- amorphous SiO₂ with 4.1 OH/nm², band of the rock of CH2 bonded to C and N (mixed with the rock of CH2 bonded to two C; bend of OH bonded to Si; the higher in wavenumber of 2 such; one mode per cell) at the reacting site after the step O-H* + SiMe3(NC4H8) → O-SiMe2(NC4H8)* + CH4, computational cell 1.5 nm² in area: rev-vdW-DF2 (remark: not checked against measurements; one small patch, and a learned potential made the glass; the product may have lower forms) integrated IR absorption intensity per cell, polarised along the surface normal 11 km/mol